Computed values

With DFT (r2SCAN), we obtain for NbVW14 (space group Cmmm) a product of resistivity and electron mean free path along the least favourable axis of 10.6 ×10⁻¹⁶ Ω m².
Calculations on Ru2ZrSi (space group Cmcm) with DFT (r2SCAN) yield a product of resistivity and electron mean free path along the least favourable axis of 18.7 ×10⁻¹⁶ Ω m².